Computed values

According to RPBE, the (001) surface of SrAg2Hg (space group Cmcm) (15.1 Å film) (remark: doubtful: it includes the strain energy of another functional's geometry) has a surface energy γ of 0.67 J m⁻².

At the r²SCAN+D3(BJ) level, the (010) surface plane of wolframite-type ScTaO4 (thickness t = 5.7 Å) shows a surface energy γ of 1.20 J m⁻².

At the r2SCAN level, the (10-10) surface plane of In1 N3 Sc2 (space group P-3m1, No. 164) (thickness t = 8.4 Å) (remark: doubtful: it includes the strain energy of another functional's geometry) shows a surface energy γ of 3.11 J m⁻².

According to vdW-DF-cx, the (110) surface of L10 NiPt (space group P4/mmm) (5.7 Å film) has a surface energy γ of 2.82 J m⁻².

At the LDA level, the (010) surface of CdZnO2 (space group Pmc21) (18.2 Å film) shows a surface energy γ of 1.15 J m⁻².

At the PBE level, the (110) surface plane of Hf1 Pt1 Si1 (space group F-43m, No. 216) (thickness t = 6.5 Å) shows a surface energy γ of 2.06 J m⁻².

According to MEAM (force field), the (100) surface plane of TiAl3-type VPd3 (thickness t = 5.7 Å) has a surface energy γ of 2.18 J m⁻².

According to SevenNet-0 (machine-learned potential), the (001) surface of tetragonal LaC2 (space group I4/mmm) (13.1 Å film) has a surface energy γ of 0.69 J m⁻².

According to PW91, the (11-20) surface plane of Al1 Ga1 P2 (space group P3m1, No. 156) (thickness t = 5.8 Å) (remark: doubtful: it includes the strain energy of another functional's geometry) has a surface energy γ of 0.83 J m⁻².

According to PET-MAD-S 1.6 (machine-learned potential), the (0001) surface plane of Ni3 Sn1 (space group P6_3/mmc, No. 194) (thickness t = 8.5 Å) has a surface energy γ of 1.65 J m⁻².

According to PBE, the (001) surface plane of cotunnite HfO2 (thickness t = 13.0 Å) has a surface energy γ of 0.88 J m⁻².

At the MACE-MPA-0 (machine-learned potential) level, the (100) surface of WGeSi (space group Cmmm) (4.7 Å film) shows a surface energy γ of 1.44 J m⁻².